- splitting of adsorbed SiClF$_{2}$ into adsorbed SiClF and one fluorine adatom on the silicon-terminated (210) face of HfSi (axis lengths b < c < a): harmonic transition-state theory on RPBE//rev-vdW-DF2 base-10 logarithm of the forward reaction rate constant in s⁻¹ at 200 °C 10.1, base-10 logarithm of the forward reaction rate constant in s⁻¹ at 300 °C 10.6, base-10 logarithm of the forward reaction rate constant in s⁻¹ at 400 °C 11.0, log10 k$_{b}$ (s⁻¹ per site, unit coverages) at 300 °C 8.9
- the reaction Co(EtCp)2* → Co(cyclo[C(CHCH3)CHCHCHCH])(EtCp)* + H* on Si-terminated CoSi2(111) precovered with 2.7 N(CH3)2 per nm², 1.49 nm² cell: harmonic transition-state theory on RPBE//rev-vdW-DF2 (remark: may be too fast, as any rise to the separated fragments isn't counted; the reactant is unbound in this method, so this means little) base-10 logarithm of the forward reaction rate constant in s⁻¹ at 200 °C 1.9, base-10 logarithm of the forward reaction rate constant in s⁻¹ at 300 °C 3.8, base-10 logarithm of the forward reaction rate constant in s⁻¹ at 400 °C 5.2
- C$_{2}$H$_{4}$(ads) → 2 CH$_{2}$(ads) on RuAl(110) with Al/Ru termination: harmonic transition-state theory on rev-vdW-DF2 (remark: this method missed its lab check on barriers) base-10 logarithm of the forward reaction rate constant in s⁻¹ at 200 °C 1.4, base-10 logarithm of the forward reaction rate constant in s⁻¹ at 300 °C 3.4, base-10 logarithm of the forward reaction rate constant in s⁻¹ at 400 °C 4.9, log10 k$_{b}$ (s⁻¹ per site, unit coverages) at 300 °C 4.7, common logarithm of the reaction probability per molecule striking the surface from the gas at 300 °C -1.4
- reaction MoH2Cp2* → MoH2(cyclo[CCHCHCHCH])(Cp)* + H* on Si-terminated tetragonal MoSi2(112) precovered with 3.6 N(CH3)2 per nm², 1.65 nm² cell: harmonic transition-state theory on rev-vdW-DF2 (remark: this method missed its lab check on clean surfaces' barriers; may be too fast, as any rise to the separated fragments isn't counted) base-10 logarithm of the forward reaction rate constant in s⁻¹ at 200 °C -2.3, base-10 logarithm of the forward reaction rate constant in s⁻¹ at 300 °C 0.2, base-10 logarithm of the forward reaction rate constant in s⁻¹ at 400 °C 1.9, log10 of the unblocked reaction probability per gas-surface encounter at 300 °C (no blocking by the layer) -14.0
- NH$_{3}$* + I* ⟶ NH$_{2}$* + HI* on the mixed Ni-Si termination of NiSi(010) with axes b < a < c: harmonic transition-state theory on RPBE//rev-vdW-DF2 log10 of the site-normalized forward rate constant in s⁻¹ at unit coverages, 200 °C -0.6, log10 of the site-normalized forward rate constant in s⁻¹ at unit coverages, 300 °C 1.9, log10 of the site-normalized forward rate constant in s⁻¹ at unit coverages, 400 °C 3.7, log10 k$_{b}$ (s⁻¹ per site, unit coverages) at 300 °C 11.7
- reaction IrCp(CO)2* → Ir(CO)2* + (Cp)* on Ir(111): harmonic transition-state theory on rev-vdW-DF2 (remark: this method missed its lab check on barriers; an adsorbate's ring lies on the surface, and has nearly left its metal) base-10 logarithm of the forward reaction rate constant in s⁻¹ at 200 °C 9.0, base-10 logarithm of the forward reaction rate constant in s⁻¹ at 300 °C 9.7, base-10 logarithm of the forward reaction rate constant in s⁻¹ at 400 °C 10.2
- surface step TiF$_{4}$* + H* → TiF$_{3}$* + HF* on the Al-terminated Al$_{3}$Ti(110) surface carrying 17.1 preadsorbed H per nm², 1.4 nm² cell: harmonic transition-state theory on r2SCAN+rVV10//rev-vdW-DF2 (remark: the same calculation in rev-vdW-DF2 missed its lab check on clean surfaces' barriers; the layer rearranges into a higher form than its reference, and a lower one may exist; the search may have missed a lower arrangement of the layer; the barrier may be too low, as DFT didn't follow the whole path; a lower path may have been missed; a lower minimum lies just before the saddle; only an estimate, as no saddle converged; may be too fast, as any rise to the separated fragments isn't counted) log10 of the site-normalized forward rate constant in s⁻¹ at unit coverages, 200 °C -5.1, log10 of the site-normalized forward rate constant in s⁻¹ at unit coverages, 300 °C -2.0, log10 of the site-normalized forward rate constant in s⁻¹ at unit coverages, 400 °C 0.2
- formation of C$_{2}$H$_{5}$* and I* from CH$_{3}$CH$_{2}$I* on the Ru(0001) slab with Cp preadsorbed at a surface density of 1.9 nm⁻², 1.59 nm² cell: harmonic transition-state theory on optB88-vdW//rev-vdW-DF2 (remark: the same calculation in rev-vdW-DF2 missed its lab check on clean surfaces' barriers; further bonds break past the saddle) base-10 logarithm of the forward reaction rate constant in s⁻¹ at 200 °C 12.4, base-10 logarithm of the forward reaction rate constant in s⁻¹ at 300 °C 12.5, base-10 logarithm of the forward reaction rate constant in s⁻¹ at 400 °C 12.5, log10 k$_{b}$ (s⁻¹ per site, unit coverages) at 300 °C 1.4